With r2SCAN+D3(BJ)-ATM, we obtain for a substitutional Ru impurity at the Ge site in thortveitite-type scandium pyrogermanate (C2/m) (1 out of 6) a substitutional energy of 4.12 eV.
Calculations on a substitutional Pb impurity at the Ag site in L1₂-ordered Pt<sub>3</sub>Ag (1 out of 8) with MS2 (remark: doubtful: it includes the strain energy of another functional's geometry) yield a substitutional energy of -0.20 eV.
Calculations on a substitutional As impurity at the S site (site 3 of 4) in HgZn<sub>3</sub>S<sub>4</sub> (Pm) (1 out of 16) with LDA (remark: doubtful: it includes the strain energy of another functional's geometry) yield a substitutional energy of 2.67 eV.
With r2SCAN+rVV10, we obtain for a substitutional Zn impurity at the Mg site in Ba<sub>2</sub>MgRuO<sub>6</sub> (Fm-3m) (1 out of 4) (remark: not the ground state) a substitutional energy of 3.02 eV.